With DFT (r2SCAN), we obtain for the (11-20) surface of Li3FeF6 (R-3) a surface energy σ of 0.38 J m⁻².